DFT results

Within GFN1-xTB (tight binding), N substituting for C (site 5 of 5) in MoSi4C5 (P3m1) (5% N) is found to have a density of states within about 0.4 eV of the Fermi level of 0.329 states/eV per atom.
The neutral Ge self-interstitial in orthorhombic Si4C3Ge (Amm2) (48-atom cell) was studied in r2SCAN+rVV10, where its density of states within about 0.4 eV of the Fermi level equals 0.073 states/eV per atom.
A neutral Nb-site vacancy in tetragonal ZrNbO4 (P-4m2) (24-atom cell) was studied in GGA-PBE, where its density of states within about 0.4 eV of the Fermi level equals 0.251 states/eV per atom.
A neutral Se vacancy in a sheet of TiSSe (36-atom cell) was studied in r²SCAN (remark: doubtful), where its density of states within about 0.4 eV of the Fermi level equals 0.267 states/eV per atom and its spin polarisation near the Fermi level equals 35.90 %.
A neutral Zr-site vacancy in C15 ZrV2 (24-atom cell) was studied in AM05, where its density of states within about 0.4 eV of the Fermi level equals 1.477 states/eV per atom.
Within PBE+D4, a neutral B interstitial in orthorhombic CuAl7 (Pmmm) (32-atom cell) (remark: doubtful) is found to have a density of states within about 0.4 eV of the Fermi level of 0.356 states/eV per atom.
Within r²SCAN, neutral antisite Ti on the Ir sublattice (site 2 of 2) in cubic Ti6Ir7Al16 (Fm-3m) (29-atom cell) is found to have a density of states within about 0.4 eV of the Fermi level of 0.539 states/eV per atom.
Within r²SCAN, Ti2CdPb (I4/mmm) is found to have a density of states within about 0.4 eV of the Fermi level of 0.794 states/eV per atom.
A Si-for-Ga substitution (next to 3 As and 1 Sb) in rhombohedral ordered GaAs0.5Sb0.5 (R3m) (25% Si) was studied in GGA-PBE (remark: doubtful), where its density of states within about 0.4 eV of the Fermi level equals 0.163 states/eV per atom.
L11 PtPd (R-3m) was studied in r²SCAN (remark: doubtful), where its density of states within about 0.4 eV of the Fermi level equals 1.480 states/eV per atom.
L12 lanthanum tristannide was studied in AM05 (remark: doubtful), where its density of states within about 0.4 eV of the Fermi level equals 0.568 states/eV per atom.
Within RPBE, a Mn-for-Sc substitution in tetragonal BaSc4Si3 (P4/mmm) (25% Mn) is found to have a density of states within about 0.4 eV of the Fermi level of 0.752 states/eV per atom, a spin polarisation near the Fermi level of -12.94 %, a net spin moment of the cell of 3.208 μB and a largest spin moment on one atom of 3.618 μB.
Within LDA, hexagonal Ti3Pb (P6_3/mmc) (under +1.2% of biaxial strain in the (0001) plane) is found to have a density of states within about 0.4 eV of the Fermi level of 1.262 states/eV per atom.
orthorhombic Ti2TaHfSi4 (Pmmm) was studied in vdW-DF, where its density of states within about 0.4 eV of the Fermi level equals 0.569 states/eV per atom.
Within r²SCAN, a neutral Sb-site vacancy in cuprostibite (dicopper antimonide) (24-atom cell) is found to have a density of states within about 0.4 eV of the Fermi level of 0.304 states/eV per atom.
Within GGA-PBEsol, tetragonal Co2NiPtSi8 (I4/mmm) (remark: doubtful) is found to have a density of states within about 0.4 eV of the Fermi level of 0.229 states/eV per atom.
Within GGA-PBEsol, CsCl-type cobalt monosilicide (Pm-3m) is found to have a density of states within about 0.4 eV of the Fermi level of 0.701 states/eV per atom, a spin polarisation near the Fermi level of -32.15 % and a largest spin moment on one atom of 0.476 μB.
hexagonal NbMoTe4 (P-6m2) was studied in vdW-DF-cx, where its density of states within about 0.4 eV of the Fermi level equals 0.473 states/eV per atom.
TiLi (Pm-3m) was studied in GGA-PBEsol, where its density of states within about 0.4 eV of the Fermi level equals 1.266 states/eV per atom, its spin polarisation near the Fermi level equals -8.57 %, its highest zone-centre vibration of the computed cell equals 432.9 cm⁻¹ and its largest spin moment on one atom equals 0.198 μB.
Within r²SCAN, Sn substituting for Al (next to 9 Al and 3 Mo) in NbMoAl10 (R-3) (1 in 40) is found to have a density of states within about 0.4 eV of the Fermi level of 0.208 states/eV per atom.
tetragonal WReO6 (P4/mmm) was studied in r²SCAN, where its density of states within about 0.4 eV of the Fermi level equals 0.162 states/eV per atom.
triclinic BiPbP12 (P-1) was studied in PBE+D3(BJ), where its density of states within about 0.4 eV of the Fermi level equals 0.373 states/eV per atom.
Ge substituting for Si (next to 2 Si, 4 Ti and 3 Zr) in ZrTiSi2 (Pmn21) (25% Ge) was studied in r²SCAN, where its density of states within about 0.4 eV of the Fermi level equals 0.329 states/eV per atom.
Within GGA-PBEsol, tetragonal tantalum(IV) carbide (TaC) (I4/mmm) (under -1.6% of biaxial strain in the (001) plane) is found to have a density of states within about 0.4 eV of the Fermi level of 0.304 states/eV per atom.
A neutral Tc-site vacancy in tetragonal ReTcO6 (P4/mmm) (32-atom cell) was studied in GGA-PBE (remark: doubtful), where its density of states within about 0.4 eV of the Fermi level equals 0.358 states/eV per atom.
orthorhombic ordered Sn0.25Si0.25Ge0.5 (Pmn2_1) was studied in PBE+D3(BJ), where its density of states within about 0.4 eV of the Fermi level equals 0.050 states/eV per atom.
A Sb-for-Si substitution (12-fold site) in C49-titanium disilicide (12.5% Sb) was studied in LAK, where its density of states within about 0.4 eV of the Fermi level equals 0.404 states/eV per atom.
AlCu (R-3m) was studied in LDA, where its density of states within about 0.4 eV of the Fermi level equals 0.322 states/eV per atom.
Within GGA-PBE, tetragonal TiNbC2 (P4/mmm) (remark: doubtful) is found to have a density of states within about 0.4 eV of the Fermi level of 0.317 states/eV per atom.
CaGa4 (C2/m) was studied in revTPSS, where its density of states within about 0.4 eV of the Fermi level equals 0.233 states/eV per atom.
Within WC, tetragonal TaCd3 (P4/mmm) (under +0.5% of biaxial strain in the (001) plane) is found to have a density of states within about 0.4 eV of the Fermi level of 0.387 states/eV per atom.
A Ru-for-Co substitution in orthorhombic CoNiSi4 (Pmmn) (1 in 4) was studied in GGA-PBE, where its density of states within about 0.4 eV of the Fermi level equals 0.239 states/eV per atom.